Calculated properties

When the uranium palladium antimonide U3Pd3Sb4 in No. 220 is calculated with r2SCAN meta-GGA, the magnetic moment at the Pd site is 0.00 Bohr magnetons and the magnetic moment at the Sb site is 0.00 Bohr magnetons.

When La5IrAu2N in Cmc21 is calculated with r2SCAN meta-GGA, the lanthanum 5d occupation number per atom is 2.0, the mean energy of the filled lanthanum 5d states measured from the Fermi level is -2.32 eV, the lanthanum 4f occupation number per atom is 0.2, the mean energy of the filled lanthanum 4f states measured from the Fermi level is -2.37 eV, the iridium 5d occupation number per atom is 8.0 and the mean energy of the filled iridium 5d states measured from the Fermi level is -2.90 eV.

When Sc5MgCo4 in P4/mmm is calculated with r2SCAN meta-GGA, the magnetic moment at the Mg site is 0.04 Bohr magnetons.

When Ba6ZrO8 in Fm-3m is calculated with r2SCAN meta-GGA, the energy separation ΔE to the next valence band is 0.00 eV.

When Y8PtTe4Se3 in No. 166 is calculated with r2SCAN+rVV10, the formation enthalpy is -1.75 eV atom⁻¹.

When the copper scandium sulfide CuScS2 in No. 160 is calculated with r2SCAN meta-GGA, the EFG Vzz (Cu) is -0.71 ×10²¹ V/m², the EFG asymmetry parameter η at the Cu site is 0.00, the magnitude of e²qQ/h at the Cu site is 3.77 MHz, the Cu NQR frequency ν_NQR (highest line) is 1.88 MHz, the EFG Vzz (Sc) is -0.80 ×10²¹ V/m² and the EFG asymmetry parameter η at the Sc site is 0.00.

We ran r2SCAN meta-GGA on intermetallic V2Pd8Sn in No. 12 and found that its V 3d partial density of states at the Fermi level per eV per V atom is 1.75, its Pd 4d partial density of states at the Fermi level per eV per Pd atom is 0.40, its Sn 5s partial density of states at the Fermi level per eV per Sn atom is 0.11 and its Sn 5p partial density of states at the Fermi level per eV per Sn atom is 0.33.

We ran r2SCAN meta-GGA on La3Ni4P4 in Immm and found that its bulk modulus is 120 GPa.